First-principles data

According to PBEsol ΔSCF on r2SCAN geometries, Sn incorporated on the Ga sublattice (SnGa) in gallium mononitride (charge +1, atom: N with 3 Ga at 1.97 Å and 1 Sn at 2.05 Å, 2.1 Å from the defect) (remark: such values missed their lab check) has a ΔBE(N 1s) vs. defect-free bulk of 0.71 eV.
At the PBEsol on HSE06 geometries level, Cu on C's site in C (Fd-3m) (charge -1, spin 1, about C2v symmetry, nucleus: C with 4 C at 1.50 to 1.56 Å, 2.61 Å from the atom with the most spin, mean of 4 alike) shows an A_iso(¹³C) of -5.08 MHz, a b(¹³C) (where A∥ = a + 2b) of 0.78 MHz and an atomic spin population (Voronoi partitioning) of 0.006 electrons.
At the optB88-vdW//r2SCAN+rVV10 level, the reaction Ru(EtCp)(dmpd) → Ru(EtCp)* + dmpd* (Ru(EtCp)(dmpd) = (2,4-dimethylpentadienyl)(ethylcyclopentadienyl)ruthenium) on TiN (100), bare (1.16 nm² surface unit cell) (remark: not checked against measurements) shows an energy of the adsorbed products relative to the separated reactants, with surface annealing of -1.16 eV.
According to ωB97M-V/SMD//B3LYP-D4 with no outer waters, the reaction [TiF(OH)₃(H₂O)₂] + HF ⇌ [TiF₂(OH)₂(H₂O)₂] + H₂O in aqueous solution (remark: not checked against measurements, and ωB97M-V/SMD's mean absolute error on binding constants is 8.1 log units) has a log Keq at 25 °C of 10.3 and a standard-state reaction Gibbs free energy (25 °C) of -59.1 kJ mol⁻¹.